Simulation summary

Task: estimate the r2SCAN+rVV10 result for the (001) surface of Ag2ZnGa (space group Pmm2).
Answer: surface energy 0.88 J m-2

Q: What does r2SCAN give for LiC<sub>6</sub> (space group P6<sub>3</sub>/mmc, no. 194)?
A: The mean atomic volume is 8.4 Å3/atom.

Q: What does r2SCANh give for T2-MgAl<sub>2</sub>C<sub>2</sub>?
A: The E<sub>form</sub> is -0.20 eV per atom.

Task: estimate the r2SCAN result for Sn<sub>6</sub>ON<sub>7</sub> (space group R3m, no. 160).
Answer: energy width ΔE of the transparent range above the lowest plasmon resonance 0.63 eV, hyperbolic window width ΔE 0.00 eV, CIELAB chroma 10, CIELAB lightness 45, a* 3 and CIELAB yellow-blue coordinate b* -9